DFT results

According to HSEsol, a sheet of AuGaBrI3 (P1) (1 layer) (remark: doubtful) has an electron affinity of 3.65 eV.

At the r2SCAN-L level, the (100) facet of ordered TlBr0.8I0.2 (C2/m) (13.5 Å thick film) shows an electron affinity of 2.76 eV.

At the DFT (r2SCAN) level, the (010) surface of Cd3S2Te (Imm2) (19.3 Å film) shows an electron affinity of 4.29 eV.

At the hybrid DFT (HSE06) level, the (11-20) facet of CdPb2S5Sn2 (R-3m) (4.1 Å thick film) shows an electron affinity of 2.99 eV.

At the PBEsol+D3(BJ) level, the (010) facet of ordered In0.2Ga0.2Al0.6Sb (Imm2) (8.8 Å thick film) shows an electron affinity of 4.07 eV.

According to DFT (LDA), the (11-20) facet of Ba2Cl2PTl (P-6m2) (4.4 Å thick film) has an electron affinity of 2.76 eV.

According to GAM, the (110) facet of F6GeK2 (Fm-3m) (8.7 Å thick film) has an electron affinity of 2.18 eV.

At the DFT (PBEsol) level, the (11-20) facet of ordered Ga0.4Al0.6As0.4Sb0.6 (R3m) (4.2 Å thick film) shows an electron affinity of 3.79 eV.

At the HISS+SOC level, the (100) facet of Ac2CsF7 (Cmmm) (7.8 Å thick film) shows an electron affinity of 1.23 eV.

At the SOGGA level, a germanium atom occupying an arsenic lattice site in a sheet of AsP (doped with 12.5% germanium) shows an electron affinity of 4.86 eV.

At the TM level, the (100) facet of Ba2FO3Y (P4/nmm) (6.5 Å thick film) shows an electron affinity of 1.36 eV.

According to BEEF-vdW, the (100) facet of NiO3Se (Pnma) (11.7 Å thick film) (remark: not the ground state) has an electron affinity of 6.45 eV.

According to WC, the (001) facet of scheelite-type CaMoO4 (11.3 Å thick film) has an electron affinity of 4.04 eV.

At the hybrid DFT (HSE06) level, the (010) facet of La2MgO6Pt (P21/c) (11.3 Å thick film) shows an electron affinity of 4.02 eV.

According to HISS, the (101) surface of Na2PdH4 (I4/mmm) (12.3 Å film) has an electron affinity of 2.06 eV.

At the hybrid DFT (HSE06) level, the (11-20) facet of As2PdY2 (P63mc) (6.4 Å thick film) (remark: doubtful: this k-mesh is coarse for a metal) shows an electron affinity of 3.71 eV.